DFT results

r²SCAN+rVV10 run on methylated silica glass (SiCOH) with three Si atoms for every two methyl groups (simulation cell Si27C18O45H54), reaction Si-O + HF → Si-F + H-O of one molecule with one Si-O bond, at one 1.64 Å bond picked for a low product, with the attacked Si bonded to 3 O and 1 C, and the leaving O to 2 Si at an angle of 134° to the bond, with the molecule beside it, before it reacts (remark: the glass is a bond-switching model) finished: Bader charge of the attacked Si = 3.15 e, Bader charge of the leaving O = -1.63 e, Bader charge of the molecule's F = -0.79 e, Bader charge of the transferred H = 0.74 e
r²SCAN+rVV10 run on hydrogenated amorphous silicon carbonitride (SiCN:H) with 39% H (modelled as Si36N22C28H54), reaction Si-C + CH3OH → Si-OCH3 + H-C of one molecule with one Si-C bond, at one 1.96 Å bond picked for a low transition state, with the attacked Si bonded to 1 N and 3 C, and the leaving C to 1 H and 3 Si at angles of 102°, 111° and 121° to the bond, in the product (remark: the glass is a bond-switching model) finished: Bader charge of the attacked Si = 2.99 e, Bader charge of the leaving C = -1.45 e, Bader charge of the molecule's O = -1.42 e, Bader charge of the transferred H = 0.11 e
r²SCAN+rVV10 run on a-SiC:H with 42 at.% H (modeled as Si40C44H60), reaction Si-H + NH3 → Si-NH2 + H2 of one molecule with one Si-H bond, at one 1.48 Å bond picked as typical, with the attacked Si bonded to 1 H, 1 C and 2 Si, and the leaving H to 1 Si, at the transition state (remark: the glass is a bond-switching model; a higher saddle may lie on the way) finished: Bader charge of the attacked Si = 0.82 e, Bader charge of the leaving H = -0.55 e, Bader charge of the molecule's N = -1.50 e, Bader charge of the transferred H = 0.41 e